Computed values

* Cu (Fm-3m), C-N pair (interstitial C and interstitial N), 108-site supercell, 3.75 Å apart, sharing 1 host neighbour, C beside 6 Cu, N beside 6 Cu: r²SCAN relaxation volume difference ΔΩ_rel (pair minus sum of isolated defects) 0.2 Å³, maximum host-atom displacement 0.20 Å, Bader charge on C -0.94 e, nearest C–Cu separation 1.87 Å, Bader charge on N -1.22 e, nearest N–Cu separation 1.88 Å
* Al (aluminum) (Fm-3m, #225), Ru-F pair (Ru on Al's site and F off-centre on a vacant Al site), 4.46 Å pair in a 108-site cell, parent sites 4.88 Å apart, 1 host atom common to both first shells, F–Al coordination number 3: r²SCAN relaxation volume difference ΔΩ_rel (pair minus sum of isolated defects) 1.7 Å³, maximum host-atom displacement 0.21 Å, Bader charge on Ru -3.22 e, nearest Ru–Al separation 2.69 Å, Ru off-site displacement 0.10 Å, Bader charge on F -1.05 e